| compound | space group | functional | magnetic moment [μB per atom] |
|---|---|---|---|
| cubic Fe-Ni-Al compound FeNiAl2 | Fm-3m, #225 | r2SCAN | 0.0 |